Simulation summary

Calculations on the (010) surface of RuBiAs [P21/c] (9.7 Å film) with PET-MAD-S 1.6 (machine-learned potential) yield an E_surf of 1.11 J/m2.

Calculations on the Cs₂PdTe₂(100) surface [#71] (t_film = 6.1 Å) with r²SCAN yield an E_surf of 0.47 J/m2.

With HSE, we obtain for the BeHgS₂(112̄0) surface [#160] (t_film = 3.7 Å) an E_surf of 0.07 J/m2.

Calculations on the (110) surface of Nb2CrRu [P4/mmm] (6.6 Å film) with r²SCAN yield an E_surf of 2.56 J/m2.

Calculations on the Ra₂SrPo₃(101̄0) surface [#164] (t_film = 13.1 Å) with PET-MAD-S 1.6 (machine-learned potential) (remark: doubtful: the cell's symmetry or starting geometry may have kept it from a lower structure) yield an E_surf of 0.68 J/m2.

Calculations on the Ti₄GaC₂S(112̄0) surface [#187] (t_film = 4.7 Å) with r2SCAN+D3(BJ)-ATM yield an E_surf of 2.65 J/m2.

Calculations on the Pd₅Sn(110) surface [#12] (t_film = 10.8 Å) with HSE12 (remark: doubtful: it includes the strain energy of another functional's geometry) yield an E_surf of 1.44 J/m2.

Calculations on the Sr₂IrZn(112̄0) surface [#160] (t_film = 19.5 Å) with GGA-PBEsol yield an E_surf of 0.77 J/m2.

Calculations on the CaFeNiAs₂(100) surface [#119] (t_film = 4.0 Å) with PBEsol+SOC (remark: not the ground state; doubtful: it includes the strain energy of another functional's geometry) yield an E_surf of 1.07 J/m2.

With N12, we obtain for the (110) surface of Y2ZnAl [P4/mmm] (7.5 Å film) (remark: doubtful: it includes the strain energy of another functional's geometry) an E_surf of 1.31 J/m2.

With HSE, we obtain for the Pt₃B₂(101̄0) surface [#167] (t_film = 6.8 Å) (remark: doubtful: it includes the strain energy of another functional's geometry) an E_surf of 1.91 J/m2.

Calculations on the CaSc₄Ga₅(110) surface [#123] (t_film = 7.1 Å) with r2SCAN-L (remark: doubtful: it includes the strain energy of another functional's geometry) yield an E_surf of 1.02 J/m2.

With GGA-PBEsol, we obtain for the CaBi(110) surface [#123] (t_film = 10.5 Å) an E_surf of 0.47 J/m2.

Calculations on the WMn₂Ga(110) surface [#225] (t_film = 4.1 Å) with GGA-PBEsol yield an E_surf of 2.51 J/m2.

Calculations on the IrPtNi₃Al₅(110) surface [#99] (t_film = 6.2 Å) with GGA-PBEsol yield an E_surf of 1.77 J/m2.

With DFT-LDA, we obtain for the HgGa₂Se₂(010) surface [#12] (t_film = 3.7 Å) (remark: doubtful: it includes the strain energy of another functional's geometry) an E_surf of 0.57 J/m2.